Calculated properties

| Crystal | Symmetry | Functional | Result |
|---|---|---|---|
| SnIn5Sr3Ba2 | No. 187 | r²SCAN | imaginary part of the dielectric constant due to interband transitions at 3 eV 12; imaginary part of the dielectric constant due to interband transitions at 5 eV 4.2 |
| PtCo4 | No. 87 | r²SCAN | imaginary part of the dielectric constant due to interband transitions at 0.5 eV 107; imaginary part of the dielectric constant due to interband transitions at 0.75 eV 63; imaginary part of the dielectric constant due to interband transitions at 1 eV 39; imaginary part of the dielectric constant due to interband transitions at 1.25 eV 31; imaginary part of the dielectric constant due to interband transitions at 1.5 eV 25; imaginary part of the dielectric constant due to interband transitions at 2 eV 21 |
| Pd5Ba2P | No. 107 | r²SCAN | imaginary part of the dielectric constant due to interband transitions at 3 eV 9.5; imaginary part of the dielectric constant due to interband transitions at 5 eV 5.9 |
| Sc5Rh6Al | Immm | r²SCAN | imaginary part of the dielectric constant due to interband transitions at 3 eV 7.7; imaginary part of the dielectric constant due to interband transitions at 5 eV 15 |
| Au2AgSrGe | No. 44 | r²SCAN | imaginary part of the dielectric constant due to interband transitions at 0.5 eV 35; imaginary part of the dielectric constant due to interband transitions at 0.75 eV 23; imaginary part of the dielectric constant due to interband transitions at 1 eV 18; imaginary part of the dielectric constant due to interband transitions at 1.25 eV 18; imaginary part of the dielectric constant due to interband transitions at 1.5 eV 18; imaginary part of the dielectric constant due to interband transitions at 2 eV 15 |
| InScCa2O | No. 123 | r²SCAN | imaginary part of the dielectric constant due to interband transitions at 3 eV 9.0; imaginary part of the dielectric constant due to interband transitions at 5 eV 5.4 |
| Pt6PdSb2 | No. 71 | r²SCAN | imaginary part of the dielectric constant due to interband transitions at 0.5 eV 69; imaginary part of the dielectric constant due to interband transitions at 0.75 eV 51; imaginary part of the dielectric constant due to interband transitions at 1 eV 40; imaginary part of the dielectric constant due to interband transitions at 1.25 eV 31; imaginary part of the dielectric constant due to interband transitions at 1.5 eV 27; imaginary part of the dielectric constant due to interband transitions at 2 eV 18 |
| ordered Ta0.5Nb0.5W | No. 123 | r²SCAN | imaginary part of the dielectric constant due to interband transitions at 0.5 eV 32; imaginary part of the dielectric constant due to interband transitions at 0.75 eV 25; imaginary part of the dielectric constant due to interband transitions at 1 eV 23; imaginary part of the dielectric constant due to interband transitions at 1.25 eV 22; imaginary part of the dielectric constant due to interband transitions at 1.5 eV 23; imaginary part of the dielectric constant due to interband transitions at 2 eV 16 |
| GaMgGe | No. 166 | r²SCAN | imaginary part of the dielectric constant due to interband transitions at 0.5 eV 7.7; imaginary part of the dielectric constant due to interband transitions at 0.75 eV 19; imaginary part of the dielectric constant due to interband transitions at 1 eV 25; imaginary part of the dielectric constant due to interband transitions at 1.25 eV 49; imaginary part of the dielectric constant due to interband transitions at 1.5 eV 38; imaginary part of the dielectric constant due to interband transitions at 2 eV 30 |
| GaCo3Zr3 | No. 63 | r²SCAN | imaginary part of the dielectric constant due to interband transitions at 3 eV 15; imaginary part of the dielectric constant due to interband transitions at 5 eV 9.1 |
| GaPdLa | No. 62 | r²SCAN | imaginary part of the dielectric constant due to interband transitions at 3 eV 11; imaginary part of the dielectric constant due to interband transitions at 5 eV 7.7 |
| Sc2Pt3CuSi4 | P-4m2 | r²SCAN | imaginary part of the dielectric constant due to interband transitions at 3 eV 13; imaginary part of the dielectric constant due to interband transitions at 5 eV 6.9 |
| Sc2MgCu2Au2Al | P-4m2 | r²SCAN | imaginary part of the dielectric constant due to interband transitions at 0.5 eV 51; imaginary part of the dielectric constant due to interband transitions at 0.75 eV 52; imaginary part of the dielectric constant due to interband transitions at 1 eV 39; imaginary part of the dielectric constant due to interband transitions at 1.25 eV 24; imaginary part of the dielectric constant due to interband transitions at 1.5 eV 16; imaginary part of the dielectric constant due to interband transitions at 2 eV 8.8 |
| MgNiCuZn | F-43m | r²SCAN | imaginary part of the dielectric constant due to interband transitions at 0.5 eV 33; imaginary part of the dielectric constant due to interband transitions at 0.75 eV 11; imaginary part of the dielectric constant due to interband transitions at 1 eV 4.9; imaginary part of the dielectric constant due to interband transitions at 1.25 eV 6.6; imaginary part of the dielectric constant due to interband transitions at 1.5 eV 8.6; imaginary part of the dielectric constant due to interband transitions at 2 eV 8.4 |
| Ga2PdNi | No. 4 | r²SCAN | imaginary part of the dielectric constant due to interband transitions at 3 eV 15; imaginary part of the dielectric constant due to interband transitions at 5 eV 9.3 |
| MgPd3B | Cc | r²SCAN | imaginary part of the dielectric constant due to interband transitions at 3 eV 12; imaginary part of the dielectric constant due to interband transitions at 5 eV 5.6 |
| SnMoV4 | No. 123 | r²SCAN | imaginary part of the dielectric constant due to interband transitions at 3 eV 21; imaginary part of the dielectric constant due to interband transitions at 5 eV 12 |
| Cu2Pt5 | No. 15 | r²SCAN | imaginary part of the dielectric constant due to interband transitions at 0.5 eV 147; imaginary part of the dielectric constant due to interband transitions at 0.75 eV 112; imaginary part of the dielectric constant due to interband transitions at 1 eV 82; imaginary part of the dielectric constant due to interband transitions at 1.25 eV 53; imaginary part of the dielectric constant due to interband transitions at 1.5 eV 35; imaginary part of the dielectric constant due to interband transitions at 2 eV 22 |
| ordered HgTe0.8Se0.2 | No. 160 | r2SCAN+rVV10 | imaginary part of the dielectric constant due to interband transitions at 3 eV 7.4; imaginary part of the dielectric constant due to interband transitions at 5 eV 7.1 |
| ZnRh5Ni2Y2 | No. 127 | r²SCAN | imaginary part of the dielectric constant due to interband transitions at 0.5 eV 120; imaginary part of the dielectric constant due to interband transitions at 0.75 eV 80; imaginary part of the dielectric constant due to interband transitions at 1 eV 60; imaginary part of the dielectric constant due to interband transitions at 1.25 eV 46; imaginary part of the dielectric constant due to interband transitions at 1.5 eV 34; imaginary part of the dielectric constant due to interband transitions at 2 eV 21 |
| RbB6 (rubidium hexaboride) | No. 221 | r²SCAN | imaginary part of the dielectric constant due to interband transitions at 3 eV 3.4; imaginary part of the dielectric constant due to interband transitions at 5 eV 3.1 |
| InNi12Sb3 | No. 123 | r²SCAN | imaginary part of the dielectric constant due to interband transitions at 3 eV 8.8; imaginary part of the dielectric constant due to interband transitions at 5 eV 8.7 |
| Pd6Ca2As2P3 | No. 139 | r²SCAN | imaginary part of the dielectric constant due to interband transitions at 0.5 eV 49; imaginary part of the dielectric constant due to interband transitions at 0.75 eV 30; imaginary part of the dielectric constant due to interband transitions at 1 eV 20; imaginary part of the dielectric constant due to interband transitions at 1.25 eV 15; imaginary part of the dielectric constant due to interband transitions at 1.5 eV 14; imaginary part of the dielectric constant due to interband transitions at 2 eV 11 |
| AlIr2MgLa2 | No. 72 | r²SCAN | imaginary part of the dielectric constant due to interband transitions at 3 eV 15; imaginary part of the dielectric constant due to interband transitions at 5 eV 8.5 |
| Ga3Co | No. 63 | r²SCAN | imaginary part of the dielectric constant due to interband transitions at 3 eV 34; imaginary part of the dielectric constant due to interband transitions at 5 eV 10 |
| Au6AgCr | No. 123 | r²SCAN | imaginary part of the dielectric constant due to interband transitions at 3 eV 8.1; imaginary part of the dielectric constant due to interband transitions at 5 eV 5.3 |
| V2TaB | No. 63 | r²SCAN | imaginary part of the dielectric constant due to interband transitions at 0.5 eV 71; imaginary part of the dielectric constant due to interband transitions at 0.75 eV 50; imaginary part of the dielectric constant due to interband transitions at 1 eV 37; imaginary part of the dielectric constant due to interband transitions at 1.25 eV 32; imaginary part of the dielectric constant due to interband transitions at 1.5 eV 29; imaginary part of the dielectric constant due to interband transitions at 2 eV 24 |
| NiBa2As3 | No. 69 | r2SCAN+rVV10 | imaginary part of the dielectric constant due to interband transitions at 3 eV 8.2; imaginary part of the dielectric constant due to interband transitions at 5 eV 5.9 |
| Sc4GaC2S | P-6m2 | r²SCAN | imaginary part of the dielectric constant due to interband transitions at 0.5 eV 3.2; imaginary part of the dielectric constant due to interband transitions at 0.75 eV 7.9; imaginary part of the dielectric constant due to interband transitions at 1 eV 11; imaginary part of the dielectric constant due to interband transitions at 1.25 eV 19; imaginary part of the dielectric constant due to interband transitions at 1.5 eV 13; imaginary part of the dielectric constant due to interband transitions at 2 eV 11 |
| Ag2Zn4Ga5 | C2/m | r²SCAN | imaginary part of the dielectric constant due to interband transitions at 0.5 eV 221; imaginary part of the dielectric constant due to interband transitions at 0.75 eV 113; imaginary part of the dielectric constant due to interband transitions at 1 eV 77; imaginary part of the dielectric constant due to interband transitions at 1.25 eV 56; imaginary part of the dielectric constant due to interband transitions at 1.5 eV 46; imaginary part of the dielectric constant due to interband transitions at 2 eV 30 |
| NiY2Ge4 | No. 38 | r²SCAN | imaginary part of the dielectric constant due to interband transitions at 0.5 eV 44; imaginary part of the dielectric constant due to interband transitions at 0.75 eV 29; imaginary part of the dielectric constant due to interband transitions at 1 eV 23; imaginary part of the dielectric constant due to interband transitions at 1.25 eV 19; imaginary part of the dielectric constant due to interband transitions at 1.5 eV 19; imaginary part of the dielectric constant due to interband transitions at 2 eV 20 |
| AgCoLa2C | No. 123 | r²SCAN | imaginary part of the dielectric constant due to interband transitions at 0.5 eV 71; imaginary part of the dielectric constant due to interband transitions at 0.75 eV 27; imaginary part of the dielectric constant due to interband transitions at 1 eV 20; imaginary part of the dielectric constant due to interband transitions at 1.25 eV 23; imaginary part of the dielectric constant due to interband transitions at 1.5 eV 20; imaginary part of the dielectric constant due to interband transitions at 2 eV 17 |